Simulation summary

Q: What does r2SCAN+rVV10 give for the etch step (*O)SiCl3 + Cl2(g) → *OCl + SiCl4(g) (Cl2 breaking the last Si-O back bond; once the site has reacted with 2 HCl) on (101)-oriented α-cristobalite SiO2 with 4.9 single surface silanol groups per square nanometer (1.63 nm² cell)?
A: The pre-reaction highest occupied energy level of the slab with respect to vacuum is -8.18 eV, the vacuum-referenced lowest unoccupied eigenvalue of the slab prior to the step is -1.56 eV, the top of the slab's occupied states relative to vacuum at the end of the step, with any evolved gas removed is -7.70 eV and the lowest unoccupied energy level of the slab relative to vacuum after the reaction step and removal of any gaseous product is -3.62 eV.

Task: estimate the r2SCAN+rVV10 result for the etch step (*Si)3Si(OCH3) + HCl(g) → (*Si)2SiCl(OCH3) + *SiH (HCl breaking the Si-Si back bond) on Si(111) surface with each topmost Si atom bonded to one H atom (1.15 nm² cell) (remark: its k-points omit Γ, so the gap may be too wide).
Answer: pre-reaction highest occupied energy level of the slab with respect to vacuum -4.88 eV and vacuum-referenced lowest unoccupied eigenvalue of the slab prior to the step -3.46 eV